crystal; symmetry; case; functional; remark; interaction energy of the pair (negative for attraction) [eV]
Pd11SiIn4; Immm; middle dopant–dopant configuration; GGA-PBEsol; doubtful; -0.703
K3Na3Pt3SbTe5; Cm; close pair; GGA-PBEsol; doubtful: the reference from which the result counts may be unsound; -0.258
Ga5SiP2As3Sb; P1; two dopants in close proximity; HSE; doubtful: it includes the strain energy of another functional's geometry; -0.121
W9Mo2Si16; P1; far pair; r²SCAN; doubtful; -0.875
Mg7BeC16; Immm; long dopant–dopant distance; PET-MAD-S 1.6 (machine-learned potential); -; 1.821
Mg7PdC4; Amm2; middle dopant–dopant configuration; PBEsol+SOC; doubtful: it includes the strain energy of another functional's geometry; -0.646
Rb6Zr3S2F16; P1; two dopants in close proximity; r²SCAN; doubtful: it includes the strain energy of another functional's geometry; -2.808
In2Al9GeAs2Sb10; P3m1; middle dopant–dopant configuration; HSE; doubtful: it includes the strain energy of another functional's geometry; 0.021
Ba7ZrCa4Au4; Cm; middle dopant–dopant configuration; PET-OMat-S (machine-learned potential); -; 0.004
Y7AuO12; P1; two dopants in close proximity; PBE0; doubtful: it includes the strain energy of another functional's geometry; -1.881
Ta7Nb7V7C12P2; R3; long dopant–dopant distance; HSE; doubtful: it includes the strain energy of another functional's geometry; -0.651
Ga2Al5SiP2Sb6; Cm; middle dopant–dopant configuration; PET-OMat-S (machine-learned potential); -; 0.238